{"compound": "Hg3ZnSe2Te2", "space_group": "R3m", "system": "(11-20) surface, 8.8 Å film", "method": "AM05", "remark": "doubtful: it includes the strain energy of another functional's geometry", "surface energy [J/m²]": 0.1}
{"compound": "lead tin sulfide Pb2SnS3", "space_group": "Immm, No. 71", "system": "(100) facet, 8.3 Å film", "method": "PET-OMAD-S (machine-learned potential)", "surface energy [J/m²]": 0.3}